Computed values

Calculations on the SnO/MgAl<sub>2</sub>Se<sub>4</sub> vdW heterojunction with r²SCAN+rVV10 with HSE06 band edges (remark: this method failed a lab check: barrier for holes) yield a band offset VBM(MgAl<sub>2</sub>Se<sub>4</sub>) − VBM(SnO) of 0.727 eV.
Calculations on the MoSeS/PtSeTe vdW heterojunction with r²SCAN+rVV10 with HSE06 band edges (remark: this method failed a lab check: barrier for holes) yield a band offset VBM(PtSeTe) − VBM(MoSeS) of 1.31 eV.
With r²SCAN+rVV10 with HSE06 band edges, we obtain for the In2Se3-oct/GaSe vdW heterojunction (remark: this method failed a lab check: barrier for holes) a band offset VBM(GaSe) − VBM(In<sub>2</sub>Se<sub>3</sub>-oct) of 0.440 eV.
With r²SCAN+rVV10 with HSE06 band edges, we obtain for the HfNI/MoTeSe vdW heterojunction (remark: this method failed a lab check: barrier for holes) a band offset VBM(MoTeSe) − VBM(HfNI) of -0.497 eV.